PET-OMat-S (machine-learned potential) gives AlB₃P₂As₂ (space group P3m1) an arithmetic mean of the Voigt and Reuss shear moduli of 75.69 GPa, an E_Hill of 185.2 GPa, an elastic stiffness constant C11 of 204.0 GPa, an elastic stiffness constant C12 of 44.31 GPa, an elastic stiffness constant C13 of 58.87 GPa and an elastic stiffness constant C33 of 289.7 GPa.
SevenNet-l3i5 (machine-learned potential) gives TaTiRu₁₀ (space group Imm2) an arithmetic mean of the Voigt and Reuss shear moduli of 47.05 GPa, an E_Hill of 133.8 GPa, a highest Γ-point phonon frequency of the simulation cell of 234.8 1/cm, a ΔH_mix relative to TaRu₅ (P6̄2m) and TiRu₅ (P6̄2m) of 9.499 meV/atom, a VRH Poisson's ratio of 0.422 and a longitudinal sound velocity v_l (polycrystalline) of 5.408 km s⁻¹.
PET-OMat-S (machine-learned potential) predicts that FeRh₃AlGa (space group I4/mmm) has an arithmetic mean of the Voigt and Reuss shear moduli of 79.72 GPa, an E_Hill of 209.0 GPa, a highest Γ-point phonon frequency of the simulation cell of 313.1 1/cm, a ΔH_mix relative to FeRh₃Al₂ (P4/mmm) and FeRh₃Ga₂ (P4/mmm) of 1.101 meV/atom, a VRH Poisson's ratio of 0.311 and a longitudinal sound velocity v_l (polycrystalline) of 5.577 km s⁻¹.
EAM (force field) gives Ti₂MoCu (space group Fm3̄m) an arithmetic mean of the Voigt and Reuss shear moduli of 48.90 GPa, an E_Hill of 129.8 GPa, an elastic stiffness constant C11 of 157.9 GPa, an elastic stiffness constant C12 of 108.2 GPa, an elastic stiffness constant C44 of 76.75 GPa and a VRH Poisson's ratio of 0.327.
rev-vdW-DF2 gives CdSnSSe (space group P6̄m2) an arithmetic mean of the Voigt and Reuss shear moduli of 14.44 GPa, an E_Hill of 40.02 GPa, an elastic stiffness constant C11 of 79.17 GPa, an elastic stiffness constant C12 of 45.40 GPa, an elastic stiffness constant C13 of 41.39 GPa and an elastic stiffness constant C33 of 114.8 GPa.
PET-MAD-S 1.6 (machine-learned potential) gives Ba2MgS3 (space group P-3m1) an arithmetic mean of the Voigt and Reuss shear moduli of 23.96 GPa, an E_Hill of 62.46 GPa, an elastic stiffness constant C11 of 74.16 GPa, an elastic stiffness constant C12 of 41.67 GPa, an elastic stiffness constant C13 of 38.18 GPa and an elastic stiffness constant C33 of 94.22 GPa.
PBEsol gives Ca₂Si₃GeO₁₀ (space group P1̄) an arithmetic mean of the Voigt and Reuss shear moduli of 68.44 GPa, an E_Hill of 178.9 GPa, a highest Γ-point phonon frequency of the simulation cell of 978.4 1/cm, a ΔH_mix relative to CaGe₂O₅ (C2/c) and CaSi₂O₅ (C2/c) of -12.79 meV/atom, a VRH Poisson's ratio of 0.307 and a longitudinal sound velocity v_l (polycrystalline) of 7.899 km s⁻¹.
SevenNet-0 (machine-learned potential) predicts that MgSc₂CSb (space group P4/mmm) has an arithmetic mean of the Voigt and Reuss shear moduli of 36.47 GPa, an E_Hill of 96.68 GPa, an elastic stiffness constant C11 of 158.2 GPa, an elastic stiffness constant C12 of 53.94 GPa, an elastic stiffness constant C13 of 68.13 GPa and an elastic stiffness constant C33 of 133.9 GPa.